DFT results

formula; system; functional; remark; polar cation–anion off-centring along the film normal in cation layer 13 [Å]; polar cation–anion off-centring along the film normal in cation layer 14 [Å]; polar cation–anion off-centring along the film normal in cation layer 15 [Å]; polar cation–anion off-centring along the film normal in cation layer 16 [Å]
a shorted capacitor of tetragonal (P4mm) PbZr0.5Ti0.5O3 (001) between Rh-ended RhAl(001) electrodes; 16 cation planes thick, ending in (Zr,Ti)O2 below and PbO above, ordered alloy, CsCl-type RhAl strained to fit the film, abrupt single-domain model, polarized away from the top interface, planes counted from the interface that the polarization points away from; r²SCAN+rVV10; "not checked against measurements; the electrode is strained by up to 5.2%"; 0.39; 0.30; 0.36; 0.31